When ScInAlGaO6 (space group Cm) is calculated with B3LYP (remark: doubtful: it includes the strain energy of another functional's geometry), the energy relative to the composition-weighted average of In2AlGaO6 and Sc2AlGaO6 in their Cm forms is 5.363 meV/atom.